Simulation summary

With r2SCAN meta-GGA, we obtain for the (010) face of Mn$_3$Ni$_2$RhP$_3$ in Amm2 (top layer Mn, then P) a shift of the outer Mn atoms toward the vacuum, relative to the slab midplane of -0.12 Å.

With r2SCAN meta-GGA, we obtain for the (001) surface of YSnF7 in P21 (ending in F over 2 F) a shift of the outer F atoms toward the vacuum, relative to the slab midplane of 0.07 Å.

Calculations on the (021) face of YPdSi in Pmmn (top layer Y$_4$Pd$_2$Si$_2$, then Pd) with r2SCAN meta-GGA yield a shift of the outer Si atoms toward the vacuum, relative to the slab midplane of -0.13 Å.

Calculations on the (001) face of C$_{12}$H$_6$Br$_2$Cu$_2$FeN$_8$ in C2/c (top layer H, then H) with r2SCAN+rVV10 yield a shift of the outer H atoms toward the vacuum, relative to the slab midplane of -0.06 Å.

With r2SCAN meta-GGA, we obtain for the (110) face of VMnAs in P4/nmm (top layer a half-occupied layer of V, then MnAs) a shift of the outer V atoms toward the vacuum, relative to the slab midplane of -0.12 Å.

With r2SCAN+rVV10, we obtain for the (010) surface of AgTe2Se4 in P-1 (ending in half a plane of Ag over Se) a shift of the outer Ag atoms toward the vacuum, relative to the slab midplane of -0.99 Å.

With r2SCAN+U, we obtain for the (10$\bar{1}$1) face of palladium cobaltate delafossite (top layer a half-occupied layer of Pd, then O) a shift of the outer Pd atoms toward the vacuum, relative to the slab midplane of -0.09 Å.

With r2SCAN+rVV10, we obtain for the (100) face of BaTb$_2$S$_4$ in Pnma (top layer Ba, then S) a shift of the outer Ba atoms toward the vacuum, relative to the slab midplane of -0.30 Å.

With r2SCAN meta-GGA, we obtain for the (131) surface of SrCa5O6 in C2/m (ending in SrCa5O6 over SrCa5O6) a shift of the outer O atoms toward the vacuum, relative to the slab midplane of -0.06 Å, a shift of the outer Ca atoms toward the vacuum, relative to the slab midplane of -0.06 Å and a shift of the outer Sr atoms toward the vacuum, relative to the slab midplane of 0.13 Å.

Calculations on the (001) face of ordered Sn$_{0.25}$Ge$_{0.75}$Te in Pmmm (top layer a half-occupied layer of SnTe, then GeTe) with r2SCAN+rVV10 yield a shift of the outer Sn atoms toward the vacuum, relative to the slab midplane of -0.19 Å and a shift of the outer Te atoms toward the vacuum, relative to the slab midplane of -0.13 Å.

Calculations on the (101) surface of BaNi2Ge2 in I4/mmm (ending in Ge over Ni) with r2SCAN meta-GGA yield a shift of the outer Ge atoms toward the vacuum, relative to the slab midplane of -0.02 Å.

Calculations on the (10$\bar{1}$10) face of Ca$_4$MgSe$_5$ in R$\bar{3}$m (top layer Ca$_4$MgSe$_5$, then Ca$_4$MgSe$_5$) with r2SCAN+rVV10 yield a shift of the outer Ca atoms toward the vacuum, relative to the slab midplane of -0.04 Å and a shift of the outer Mg atoms toward the vacuum, relative to the slab midplane of -0.28 Å.

With r2SCAN+rVV10, we obtain for the (110) surface of Ga2SeS2 in I41md (ending in Ga over half a plane of S and Se) a shift of the outer Ga atoms toward the vacuum, relative to the slab midplane of -0.56 Å.

With r2SCAN meta-GGA, we obtain for the (0001) face of Sc$_4$AgGaAl$_2$ in R$\bar{3}$m (top layer a half-occupied layer of Ag, then Sc) a shift of the outer Ag atoms toward the vacuum, relative to the slab midplane of -0.43 Å.

With r2SCAN meta-GGA, we obtain for the (100) face of MnAuSb in F$\bar{4}$3m (top layer a half-occupied layer of Au, then MnSb) a shift of the outer Au atoms toward the vacuum, relative to the slab midplane of -0.92 Å.

With r2SCAN meta-GGA, we obtain for the (10$\bar{1}$0) face of Nd$_3$CuGeS$_7$ in P6$_3$ (top layer S, then S and Nd) a shift of the outer S atoms toward the vacuum, relative to the slab midplane of -0.03 Å.

Calculations on the (100) surface of SrCu2O2 in I41/amd (ending in half a plane of Cu over SrCuO2) with r2SCAN meta-GGA yield a shift of the outer Cu atoms toward the vacuum, relative to the slab midplane of -0.80 Å.

Calculations on the (10$\bar{1}$0) face of SrNi$_3$Ge$_2$ in P6$_3$/mmc (top layer a half-occupied layer of SrNi, then NiGe) with r2SCAN meta-GGA yield a shift of the outer Sr atoms toward the vacuum, relative to the slab midplane of -0.03 Å and a shift of the outer Ni atoms toward the vacuum, relative to the slab midplane of -0.39 Å.

Calculations on the (100) face of MnCo$_4$Ga$_5$ in P4/mmm (top layer a half-occupied layer of Ga, then MnCo$_4$) with r2SCAN meta-GGA yield a shift of the outer Ga atoms toward the vacuum, relative to the slab midplane of 0.02 Å.

With r2SCAN meta-GGA, we obtain for the (210) surface of ZrCoP in Pnma (ending in P over Zr) a shift of the outer P atoms toward the vacuum, relative to the slab midplane of -0.01 Å.

Calculations on the (210) face of SrCaTi$_2$O$_6$ in Pmc2$_1$ (top layer O, then O and O) with r2SCAN meta-GGA yield a shift of the outer O atoms toward the vacuum, relative to the slab midplane of 0.19 Å.

With r2SCAN+rVV10, we obtain for the (0001) surface of Mn3TeS8 in R-3m (ending in 4 S over Mn3Te) a shift of the outer S atoms toward the vacuum, relative to the slab midplane of 0.01 Å.

Calculations on the (0001) face of hexagonal close-packed nickel (top layer Ni, then Ni) with r2SCAN meta-GGA yield a shift of the outer Ni atoms toward the vacuum, relative to the slab midplane of -0.03 Å.

With r2SCAN meta-GGA, we obtain for the (101) face of Zr$_5$Si$_2$Te in I4/mcm (top layer a half-occupied layer of Zr, then Zr and Si) a shift of the outer Zr atoms toward the vacuum, relative to the slab midplane of -0.12 Å.

With r2SCAN meta-GGA, we obtain for the (10$\bar{1}$1) face of NiAs-type PtSn (top layer a half-occupied layer of Pt, then Sn) a shift of the outer Pt atoms toward the vacuum, relative to the slab midplane of -0.45 Å.

With r2SCAN meta-GGA, we obtain for the (111) face of perovskite-type SmRh$_3$B (top layer a half-occupied layer of B, then SmRh$_3$) a shift of the outer B atoms toward the vacuum, relative to the slab midplane of -0.20 Å.

Calculations on the (100) face of trinickel boride in Pnma (top layer Ni, then B) with r2SCAN meta-GGA yield a shift of the outer Ni atoms toward the vacuum, relative to the slab midplane of -0.26 Å.

Calculations on the (001) face of YRuO$_4$ in P2$_1$/c (top layer RuO, then O) with r2SCAN meta-GGA yield a shift of the outer O atoms toward the vacuum, relative to the slab midplane of 0.29 Å and a shift of the outer Ru atoms toward the vacuum, relative to the slab midplane of -0.20 Å.

With r2SCAN meta-GGA, we obtain for the (001) face of EuRu$_2$Si$_2$ in I4/mmm (top layer a half-occupied layer of Eu, then Si) a shift of the outer Eu atoms toward the vacuum, relative to the slab midplane of -0.25 Å.

Calculations on the (010) face of Y$_3$Mg$_2$RhIr$_2$In in Amm2 (top layer Y, then Ir) with r2SCAN meta-GGA yield a shift of the outer Y atoms toward the vacuum, relative to the slab midplane of -0.13 Å.

Calculations on the (110) face of clinopyroxene CaZnGe$_2$O$_6$ in C2/c (top layer O, then ZnO) with r2SCAN meta-GGA yield a shift of the outer O atoms toward the vacuum, relative to the slab midplane of 0.03 Å.

Calculations on the (001) face of Gd$_2$Ni$_2$In in Cmmm (top layer a half-occupied layer of Gd, then Ni$_2$In) with r2SCAN meta-GGA yield a shift of the outer Gd atoms toward the vacuum, relative to the slab midplane of -0.21 Å.